Within r2SCAN ΔSCF, the V(B) defect in cubic BN (charge -3, atom: B with 4 N at 1.46 to 1.62 Å, 2.5 Å from the defect) (remark: such values missed their lab check, which had only other elements) is found to have a core-level B 1s binding-energy shift (relative to the perfect crystal) of -2.30 eV, an initial-state part of the B 1s shift (relative to the perfect crystal) of -2.32 eV and a final-state (screening) part of the B 1s shift (relative to the perfect crystal) of 0.02 eV. Within PBEsol ΔSCF on r2SCAN+rVV10 geometries, a B atom (in BClHO; bonded to O and Cl, and to O of the surface) of the adsorbed product of the step O-BCl2* + H2O → O-BCl(OH)* + HCl (earlier: BCl3 binds at O-H and loses Cl as HCl) on α-cristobalite SiO₂(101) surface with 4.9 single silanol groups per nm² (at a coverage of 0.61/nm²) (remark: not checked against measurements; the product may have lower forms) is found to have a core-level B 1s binding-energy shift (relative to B bonded to 3 Cl in gaseous BCl3) of -1.01 eV. A B atom (in B2H6; bonded to 3 H, and to Si of the surface) of reacted B2H6 (rearranged) on unpassivated silicon (100) in the p(2×2) tilted-dimer structure (at a coverage of 0.85/nm²) was studied in HSE06 ΔSCF on r2SCAN+rVV10 geometries (remark: not checked against measurements; other products may be lower), where its core-level B 1s binding-energy shift (relative to B bonded to 4 H and B in gaseous B2H6) equals -3.41 eV.